Simulation summary

NbSe2Cl2 [P-1], sheet, 2 layers | TASK | ionization potential (IP): 5.38 eV